Simulation summary

formula & symmetry & case & theory & remark & result & expt. \\
\hline
Nb$_2$SiC & P6$_3$/mmc & - & PBEsol+DMFT & - & maximum PM-phase persistent d-shell moment 0.079 Bohr magnetons; largest instantaneous d-electron local moment 1.688 Bohr magnetons; quasi-particle mass in units of the bare band mass 1.058 & - \\
SrWO4 & P2/c & - & DFT (PBEsol) & - & closest interatomic contact involving tungsten 1.791 Å & - \\
cubic GaN & - & under biaxial strain of -1.6% in the (001) plane & r²SCANh & - & theoretical minimum direct band gap 2.893 eV & unstrained GaN (zincblende, F-43m): band gap 3.3 eV (low temperature) \\
trigonal Nb$_{2}$WTiC$_{4}$ & P3m1, trigonal & - & DFT (PBEsol) & without LO-TO splitting & top zone-centre optical mode 711 cm^-1 & - \\
Rb4HI3 & Pm-3m & - & mTASK & doubtful & direction-averaged hole mass m$_h$ (harmonic mean) 7.895 m₀ & - \\
Al$_4$InSbAs$_4$ & Imm2 & - & MACE-MPA-0 (machine-learned potential) & - & heat of formation -0.35 eV per atom & - \\
NaGeP & R3m & - & N12 & - & average electron effective mass 0.29 m₀ & - \\
2H-VSe$_2$ & - & - & BEEF-vdW & - & largest atomic spin magnetic moment 1.029 Bohr magnetons & - \\